| Compound | Symmetry | Case | Method | Result |
|---|---|---|---|---|
| InHf2Te4 | P2/m, #10 | neutral Te vacancy defect (5-fold site), 28-atom host supercell | PBEsol | density of states within about 0.4 eV of the Fermi energy 0.445 states/eV per atom |
| HgK2SeTe | P2_1/m, #11 | S replacing Se, 1 out of 6 | HSE06 | theoretical widest band gap in the vicinity of the Fermi level 1.530 eV; theoretical gap between the highest occupied and lowest unoccupied levels 1.530 eV |
| Cu3Si | Pm-3m | (111) surface, 10.4 Å film | WC | work function φ 4.86 eV |
| Bi3Sr2 | Pnna, #52 | (0 0 1)-oriented surface, 6.6 Å thick layer | HSEsol | theoretical bandgap 0.00 eV |